DFT results

Compound & Case & Theory & Remark & Result \\
\hline
CH$_{3}$OH* → CH$_{3}$O* + H* on acac-precovered Ir(211) (1.6 acac/nm²) & 1.82 nm² cell, acac: acetylacetonate & harmonic transition-state theory on r2SCAN+rVV10//rev-vdW-DF2 & the same calculation in rev-vdW-DF2 missed its lab check on clean surfaces' barriers; the layer has a lower arrangement that the search missed; the barrier may be too high, as the path starts above the reactants' lowest state; the search may have missed a lower arrangement of the layer & log10 of the forward rate constant in s⁻¹ (200 °C) 4.5; log10 of the forward rate constant in s⁻¹ (300 °C) 6.1; log10 of the forward rate constant in s⁻¹ (400 °C) 7.2; log10 of the backward rate constant in s⁻¹ (300 °C, per site at unit coverages) 0.0 \\
bond-breaking step CH$_{3}$OH* → CH$_{2}$OH* + hydrogen adatom on molybdenum (110) with a preadsorbed PF$_{3}$ density of 3.6 nm⁻² & slab area 1.12 × 10⁻¹⁴ cm² per cell & harmonic transition-state theory on rev-vdW-DF2 & this method missed its lab check on clean surfaces' barriers & log10 of the forward rate constant in s⁻¹ (200 °C) 5.9; log10 of the forward rate constant in s⁻¹ (300 °C) 7.0; log10 of the forward rate constant in s⁻¹ (400 °C) 7.8; log10 of the backward rate constant in s⁻¹ (300 °C, per site at unit coverages) 2.4 \\
H$_{2}$* + F* → HF* + H* on Ru(0001) predosed to 11.8 F per nm² & slab area 1.02 × 10⁻¹⁴ cm² per cell & harmonic transition-state theory on optB88-vdW//rev-vdW-DF2 & the same calculation in rev-vdW-DF2 missed its lab check on clean surfaces' barriers & log10 of the forward rate constant in s⁻¹ (200 °C, per site at unit coverages) 2.1; log10 of the forward rate constant in s⁻¹ (300 °C, per site at unit coverages) 3.4; log10 of the forward rate constant in s⁻¹ (400 °C, per site at unit coverages) 4.3 \\
acac(ads) + N$_{2}$H$_{4}$(ads) → Hacac(ads) + NH$_{2}$NH(ads) on Rh(100) & Hacac: acetylacetone (enol), acac: acetylacetonate & harmonic transition-state theory on RPBE//rev-vdW-DF2 & a lower minimum lies just before the saddle & log10 of the forward rate constant in s⁻¹ (200 °C, per site at unit coverages) 7.0; log10 of the forward rate constant in s⁻¹ (300 °C, per site at unit coverages) 7.9; log10 of the forward rate constant in s⁻¹ (400 °C, per site at unit coverages) 8.5 \\